DFT results

[optB88-vdW//rev-vdW-DF2] surface reaction COH(ads) → OH(ads) + C(ads) on Ru/Si-terminated, CsCl-structured RuSi(110) (remark: the same calculation in rev-vdW-DF2 missed its lab check; the surface itself rearranges): activation energy from the adsorbed reactant = 0.91 eV